| crystal | space group | system | method | result | expt. |
|---|---|---|---|---|---|
| Pt₃HfSe₄Te₄ | No. 156 | 2D sheet, 1 layer | r2SCAN+D3(BJ) | calculated energy band gap 0.53 eV | - |
| MoSi2-type Zr₂Cu(110) slab | - | 6.8 Å film | DFT (LDA) | N(E) within ~0.2 eV of EF 1.371 states/eV per atom | - |
| ordered In₀.₅GaAl₀.₅O₃ | No. 8 | - | MACE-MPA-0 (machine-learned potential) | bulk modulus B 141 GPa | - |
| ordered Mg₀.₇₅Zn₀.₂₅O | No. 221 | neutral zinc vacancy, 32-atom cell | RPBE | maximum local spin moment 0.145 Bohr magnetons | - |
| wurtzite MgO | P63mc | (10-10) surface, 8.6 Å film | DFT (PBEsol) | ionization energy 5.50 eV | MgO (Fm-3m): ionisation energy = 6.7 eV (MIES) |
| Co(110) slab | No. 225 | 20.0 Å film | DFT (PBE) | magnetic moment per atom 1.68 Bohr magnetons per atom | - |
| ordered GeS₁.₅Se₀.₅ | No. 1 | - | DFT (r2SCAN) | highest Γ-point phonon frequency of the simulation cell 404.1 1/cm | - |
| Si₃CGe₂ | No. 156 | neutral silicon vacancy (next to 1 C), 24-atom cell | DFT (PBEsol) | N(E) within ~0.4 eV of EF 0.240 states/eV per atom | - |
| C16 Zr2Ni | I4/mcm | neutral Zr-on-Ni antisite, 24-atom cell, Ni-rich | DFT (PBE) | E_form 2.74 eV | - |
| Al₂La₂I | No. 194 | - | r2SCAN+D3(BJ) | N(E) within ~0.4 eV of EF 0.417 states/eV per atom | - |
| PbTiSrBaO₆ | No. 8 | - | revPBE | mean atomic volume 14.5 A^3/atom | - |
| WAu₂S₄ | No. 111 | 2D sheet, 3 layers | HSE06@PBE | electron affinity (EA) 4.05 eV | - |